First-principles data

RhYSi [Pnma, No. 62] | r2SCAN+rVV10 | cell volume per atom: 17.8 Å³/atom